Calculated properties

* the reaction CH3CCCCH3* → CH3CCCCH2* + H* on Mo(110): rev-vdW-DF2 (remark: not checked against measurements) reaction energy (each species adsorbed separately) -0.10 eV
* reaction Ru(dmpd)2* + H* → Ru(dmpd)* + Hdmpd* on Ru(0001), Hdmpd: 2,4-dimethyl-1,3-pentadiene, dmpd: 2,4-dimethylpentadienyl: optB88-vdW//rev-vdW-DF2 (remark: this method puts whole depositions too far uphill) reaction energy (each species adsorbed separately) -2.62 eV